| Compound | Space group | Case | Method | Result |
|---|---|---|---|---|
| Sc3ZnN | Pm-3m | - | r2SCAN meta-GGA | Wulff shape elongation 1; flatness of the crystal's equilibrium form 1; percentage of total facet area from the dominant form in the equilibrium morphology 55 %; average surface energy γ_avg of the Wulff particle 1.584 J/m²; formation energy ΔE_f for a 5 nm crystallite -0.880 eV/atom; sphericity of the Wulff shape 0.92 |
| Ti4Rh4SnSb3 | P-43m | - | r2SCAN meta-GGA | modulus of rigidity (G) 47 GPa; elastic modulus 128 GPa |
| Pd(AsF6)2 | P-1 | - | HSE06 hybrid DFT | calculated bandgap 4.28 eV |
| MnSn | P6/mmm | - | r2SCAN meta-GGA | magnetic moment 0.00 μ_B/atom |
| TmTaO4 | P2/c | - | r2SCAN+rVV10 | atomic volume 11.7 Å³/atom |
| CdZn2O3 | Cc | - | r2SCAN meta-GGA | atomic volume 13.1 Å³/atom |
| rock-salt NdSe | Fm-3m | (100) surface | r2SCAN+rVV10 | γ_surf 0.67 J/m² |
| L12 ScAl3 | Pm-3m | - | r2SCAN meta-GGA | Wulff shape elongation 1; flatness of the crystal's equilibrium form 1; percentage of total facet area from the dominant form in the equilibrium morphology 55 %; average surface energy γ_avg of the Wulff particle 1.413 J/m²; formation energy ΔE_f for a 5 nm crystallite -0.288 eV/atom; sphericity of the Wulff shape 0.94 |
| Li3Ga14 | R3m | - | r2SCAN+rVV10 | atomic volume 19.5 Å³/atom |
| Zr2SiAsSe2 | P-4m2 | - | r2SCAN meta-GGA | crystal density 5.93 g/cm^3; energy relative to the most stable decomposition products 44 meV/atom; cohesive energy E_c 5.19 eV/atom; DOS at E_F 0.23 per eV per atom |
| MoSi2-type Ti2Pd | I4/mmm | - | r2SCAN meta-GGA | bulk modulus K 152 GPa |
| CaMg3Zn12S16 | I-43m | - | r2SCAN meta-GGA | crystal density 3.53 g/cm^3; energy relative to the most stable decomposition products 53 meV/atom; cohesive energy E_c 3.39 eV/atom |